| formula | system | functional | remark | result |
|---|---|---|---|---|
| HCOOH* → CHOH* + O* on Ru(0001) at a MeCp precoverage of 1.9 nm⁻² | A = 1.59 nm² | harmonic transition-state theory on optB88-vdW//rev-vdW-DF2 | the same calculation in rev-vdW-DF2 missed its lab check on clean surfaces' barriers | log10 of the forward rate constant in s⁻¹ (200 °C) 4.4; log10 of the forward rate constant in s⁻¹ (300 °C) 5.7; log10 of the forward rate constant in s⁻¹ (400 °C) 6.7 |
| reaction Ir(Cp)* + O* → Ir* + cyclo[CH(O)CHCHCHCH]* on Ir(100) | - | harmonic transition-state theory on RPBE//rev-vdW-DF2 | the saddle is only one stage's, and another may be higher; DFT didn't follow the whole path; the saddle is mainly another motion than the bond's breaking | log10 of the forward rate constant in s⁻¹ (200 °C, per site at unit coverages) -12.7; log10 of the forward rate constant in s⁻¹ (300 °C, per site at unit coverages) -8.5; log10 of the forward rate constant in s⁻¹ (400 °C, per site at unit coverages) -5.6; log10 of the backward rate constant in s⁻¹ (300 °C, per site at unit coverages) 4.3 |
| CH3CH(CH3)OH(ads) → CH3C(CH3)OH(ads) + H(ads) on Rh(111) at a PF3 precoverage of 3.0 nm⁻² | A = 1.01 nm² | harmonic transition-state theory on RPBE//rev-vdW-DF2 | may be too fast, as any rise to the separated fragments isn't counted | log10 of the forward rate constant in s⁻¹ (200 °C) 1.3; log10 of the forward rate constant in s⁻¹ (300 °C) 3.2; log10 of the forward rate constant in s⁻¹ (400 °C) 4.7 |
| splitting of an adsorbed H2 molecule into 2 H adatoms on Cl-precovered Mo(321), Cl coverage 7.2 nm⁻² | A = 1.11 nm² | harmonic transition-state theory on rev-vdW-DF2 | this method missed its lab check on clean surfaces' barriers | log10 of the forward rate constant in s⁻¹ (200 °C) 13.0; log10 of the forward rate constant in s⁻¹ (300 °C) 13.0; log10 of the forward rate constant in s⁻¹ (400 °C) 13.0; log10 of the backward rate constant in s⁻¹ (300 °C, per site at unit coverages) 5.1; log10 of the reaction probability per collision from the gas (300 °C, if the layer doesn't block it) -0.3 |